monoclinic ZrO2, complex formed by a tantalum atom occupying a zirconium lattice site and an oxygen self-interstitial (Ta_Zr–O_i); DFT-HSE06 (remark: shallow levels aren't counted); highest stable charge 2 e
monoclinic HfO2 in P21/c, Ta on Hf's site; DFT-HSE06 (remark: shallow levels aren't counted); highest stable charge 1 e; lowest stable charge -1 e